First-principles data

Calculations on ZnTe (zinc telluride) [F-43m, No. 216] (under uniaxial tension along [110], all other stress components relaxed) with r²SCAN yield a ΔV/V0 at 30% tensile strain of 5.9 % and a ΔV/V0 at 32.5% tensile strain of 5.7 %. Calculations on ZrN (zirconium nitride) [Fm-3m, No. 225] (under equibiaxial tensile strain in the (100) plane, relaxed along the normal) with r²SCAN (remark: past the first instability in r2SCAN) yield a dilatation (V − V0)/V0 at ε_biaxial = 10% of 16.7 %, a dilatation (V − V0)/V0 at ε_biaxial = 12% of 20.2 %, a dilatation (V − V0)/V0 at ε_biaxial = 14% of 23.8 %, a dilatation (V − V0)/V0 at ε_biaxial = 16% of 27.4 %, a dilatation (V − V0)/V0 at ε_biaxial = 18% of 31.1 % and a dilatation (V − V0)/V0 at ε_biaxial = 20% of 34.8 %. With r²SCAN, we obtain for MgAl2O4 [Fd-3m] (spinel structure, in shear on (111) along [-1-12], other stresses relaxed) a volumetric strain at a shear strain of 21% of 0.4 %. With r²SCAN, we obtain for BaF2 (barium fluoride) [Fm-3m, No. 225] (fluorite phase, (001)[110] shear deformation with the remaining strain components free to relax) (remark: past the first instability in r2SCAN) a volumetric strain at a shear strain of 24.5% of 0.1 %, a volumetric strain at a shear strain of 28% of 0.2 % and a volumetric strain at a shear strain of 31.5% of 0.1 %. With r²SCAN, we obtain for an ordered alloy with S substituting for 1 of 16 Mo atoms in Mo (molybdenum) [Im-3m, No. 229] (cell formula Mo15S, SG P4mm, charge 0, tensile axis [100], other σij = 0) (remark: the cell distorts with no load, and only one orientation of that was followed) a ΔV/V0 at 15% tensile strain of 7.1 %, a ΔV/V0 at 17.5% tensile strain of 8.0 % and a ΔV/V0 at 20% tensile strain of 8.6 %. With r²SCAN, we obtain for an ordered alloy with Si on 1 of 32 Ge sites in Ge [Fd-3m] (neutral Ge31Si cell of symmetry I-43m, in tension along [111], other stresses relaxed) a ΔV/V0 at 15% tensile strain of 12.2 %, a ΔV/V0 at 17.5% tensile strain of 14.5 % and a ΔV/V0 at 20% tensile strain of 17.0 %. Calculations on CdTe (cadmium telluride) [F-43m, No. 216] (under equibiaxial tensile strain in the (110) plane, relaxed along the normal) with r²SCAN (remark: past the first instability in r2SCAN) yield a dilatation (V − V0)/V0 at ε_biaxial = 12% of 17.0 %, a dilatation (V − V0)/V0 at ε_biaxial = 14% of 20.8 %, a dilatation (V − V0)/V0 at ε_biaxial = 16% of 25.1 % and a dilatation (V − V0)/V0 at ε_biaxial = 18% of 29.7 %. With r²SCAN, we obtain for an ordered alloy with Ag substituting for 1 of 16 Cu atoms in Cu (copper) [Fm-3m, No. 225] (Cu15Ag (neutral, Im-3m), loaded in tension along [110] with the transverse and shear stresses relaxed) a ΔV/V0 at 1% tensile strain of 0.3 %, a ΔV/V0 at 2.5% tensile strain of 0.7 %, a ΔV/V0 at 5% tensile strain of 1.2 %, a ΔV/V0 at 6.2% tensile strain of 1.3 %, a ΔV/V0 at 7.5% tensile strain of 1.4 % and a ΔV/V0 at 8.1% tensile strain of 1.5 %. Calculations on Co (cobalt) [Fm-3m, No. 225] (sheared along [-1-12] on (111), cell otherwise free to relax) with GGA-PBEsol yield a volumetric strain at a shear strain of 1.4% of 0.0 %, a volumetric strain at a shear strain of 3.5% of 0.0 %, a volumetric strain at a shear strain of 7% of 0.2 %, a volumetric strain at a shear strain of 10.5% of 0.5 % and a volumetric strain at a shear strain of 14% of 0.8 %. With r²SCAN, we obtain for Pt2Si (diplatinum silicide) [I4/mmm, No. 139] (sheared along [11-1] on (011), cell otherwise free to relax) a volumetric strain at a shear strain of 1.4% of -0.1 %, a volumetric strain at a shear strain of 2.4% of -0.1 %, a volumetric strain at a shear strain of 3% of -0.1 %, a volumetric strain at a shear strain of 3.5% of -0.2 %, a volumetric strain at a shear strain of 4.4% of -0.2 % and a volumetric strain at a shear strain of 5.2% of -0.2 %. Calculations on GaSb (gallium antimonide) [F-43m, No. 216] (under uniaxial strain perpendicular to (100), in-plane lattice parameters fixed) with r²SCAN yield a ΔV/V0 at 18% tensile strain of 18.0 %, a ΔV/V0 at 21% tensile strain of 21.0 %, a ΔV/V0 at 24% tensile strain of 24.0 %, a ΔV/V0 at 27% tensile strain of 27.0 %, a ΔV/V0 at 30% tensile strain of 30.0 % and a ΔV/V0 at 33% tensile strain of 33.0 %.